According to DFT (PBEsol), PrN (praseodymium nitride) (Fm-3m) (+1% biaxial strain in the (001) plane, other dimensions held) has an electronic density of states near the Fermi level (within about 0.2 eV) of 3.468 states/eV per atom, an average Fermi velocity of 0.590 10⁵ m/s, a spin polarization near E_F of 93.93 %, a maximum spin magnetic moment on a single atom of 1.703 μ_B, a strain-induced change in total energy of 2.785 meV atom⁻¹ and an average in-plane stress (tensile positive) of 3.280 GPa.
According to DFT (PBEsol), Sc2InAl2N5 (Immm) (-3% uniaxial strain along [100]) has a mean atomic volume of 10.3 Å3/atom.
At the DFT (PBE) level, Ta2W3MoN6 (P3m1) (+2% biaxial strain in the (11-20) plane) shows a mean atomic volume of 12.5 Å3/atom.
At the GFN1-xTB (tight binding) level, B2NP (R3m) (-0.75% biaxial strain in the (0001) plane) shows a wavenumber of the lowest-lying optical phonon at the Brillouin zone centre (negative if imaginary) of 281.0 cm^-1.
At the PET-OMat-S (machine-learned potential) level, IrRhAl2 (P4/mmm) (+2% biaxial strain in the (001) plane, other dimensions held) (remark: without LO-TO splitting) shows an ω_max(Γ) of 379 cm^-1.
At the DFT (PBE) level, Rb4Pd3Ni3S8 (C2) (-1% biaxial strain in the (001) plane) (remark: doubtful) shows a harmonic average of the effective mass of holes over crystal directions of 3.371 m_e.
According to PBE+D3(BJ), In3GaTe2Se2 (P3m1) has a lattice constant a of 4.115 Å, a lattice parameter c of 16.89 Å, a D_calc of 5.545 g/cc, a nearest-neighbor distance averaged over all atoms of 2.696 Å, a shortest In–neighbor distance in the first coordination shell of 2.626 Å and a maximum first-shell bond length around indium of 2.817 Å.
According to DFT (PBE), MgZnO2 (P3m1) (-1% biaxial strain in the (10-10) plane) has an average electron effective mass of 0.25 m_e.